Cu2AlInBr8 [C2], 2 + 2 superlattice
functional: HSE06 hybrid DFT
mean distance from In to its 4 nearest neighbours: 2.530 Å
mean distance from Al to its 4 nearest neighbours: 2.319 Å

In2Ga2P2AsSb [C2], 3 + 3 superlattice
functional: HSE06 hybrid DFT
mean distance from In to its 4 nearest neighbours: 2.617 Å
mean distance from Ga to its 4 nearest neighbours: 2.493 Å

ordered KIn$_{0.5}$Ga$_{0.5}$S$_{2}$ [C2, monoclinic], periodic 1/1 multilayer
functional: r2SCAN meta-GGA
mean distance from In to its 4 nearest neighbours: 2.465 Å
mean distance from Ga to its 4 nearest neighbours: 2.301 Å